Calculated properties

We ran LDA on Al$_3$Ga$_3$InSb$_7$ (space group R3m, #160) and found that its ΔE$_f$ is -0.2 eV per atom.
We ran r2SCAN on Ag$_2$USi$_2$ (space group I4/mmm, #139) and found that its density of electronic states g(E) within roughly 0.2 eV on either side of the Fermi level is 0.462 states/eV per atom, its near-E$_F$ spin polarization is 53.77 % and its maximum spin magnetic moment on a single atom is 2.554 μB.
We ran SevenNet-l3i5 (machine-learned potential) on C$_9$Si$_7$ (space group P3m1, #156) (remark: without LO-TO splitting) and found that its highest optical phonon frequency at Γ is 1102 cm⁻¹.
When Al$_5$Mo (space group R32, #155) is calculated with PBEsol, the lowest zone-center optical phonon frequency (negative if imaginary) is 168.3 cm⁻¹.
When CsAlS2 (space group C2/c) (-0.75% uniaxial strain along [010]) is calculated with PBEsol, the calculated direct gap E$_g$,dir is 3.498 eV.
When Y$_3$Mg$_5$ (space group I4/mmm, #139) is calculated with PBEsol, the density of electronic states g(E) within roughly 0.2 eV on either side of the Fermi level is 0.822 states/eV per atom.
When CdInTlGeSe$_4$ (space group I222, #23) is calculated with MS2 (remark: doubtful: it includes the strain energy of another functional's geometry), the ΔE$_f$ is -0.4 eV per atom.
When Pt$_6$NiCo (space group I4/mmm, #139) is calculated with r2SCAN, the calculated bandgap is 0.0 eV.